- Mo3S5Se (Cm), sheet, 1 layer: DFT (LDA) (remark: doubtful) electron affinity 4.49 eV
- ZnMg5O6 (Cmmm), (010)-oriented surface, 19.0 Å film: DFT (LDA) electron affinity 1.84 eV
- Ti3F6Br4Cl2 (C2/m): PBE+D3(BJ) (remark: doubtful) electron effective mass 1.49 electron masses
- BiSbTe3, sheet: DFT-PBEsol electron affinity 4.36 eV